DFT results

Crystal	Space group	System	Functional	Result
hexagonal Li2Pt	No. 194	-	DFT (r2SCAN)	average DOS within approximately ±0.2 eV of the Fermi level 0.123 states/eV per atom
ordered Hf0.5Ti0.5Se2	-	isolated sheet, strained +2.25% along both in-plane axes	PW91	CBM depth below vacuum 5.4 eV